Computed values

Formula	Symmetry	System	Theory	Ionization energy [eV]
Ca2ScGaTe5	Cmc21	(100) surface, ending in Ca2ScGaTe5 over Ca2ScGaTe5, from the bulk band edges	r2SCAN+rVV10	4.99
BaAgAsS3	C2/m	(11-1) surface, ending in half a plane of S over As, from the bulk band edges	r2SCAN+rVV10	6.23
bridgmanite (MgSiO3)	Pnma	(010) surface, ending in O over Si, from the bulk band edges	DFT (r2SCAN)	7.98
Zn3Te2Se	Cc	(010)-oriented surface, Zn2TeSe termination above Zn2TeSe, from the bulk band edges	r2SCAN+rVV10	5.51
AgHfO(PO4)	C2/c	(110) surface, ending in Ag (out of AgP) over O, P (out of AgP) and O, from the bulk band edges	hybrid DFT (HSE06)	7.16
rubidium gallium chromium oxide RbGaCr2O8	C2/m	(11-2)-oriented surface, O termination above O and 2 O, from the bulk band edges	DFT (r2SCAN)	8.07
copper zinc oxide Cu2ZnO4	Fd-3m	(311)-oriented surface, 2 O (out of 3 O) termination above O, from the bulk band edges	DFT (r2SCAN)	6.36
InAsS3	Pnma	(101)-oriented surface, As termination above S and S, from the bulk band edges	r2SCAN+rVV10	5.48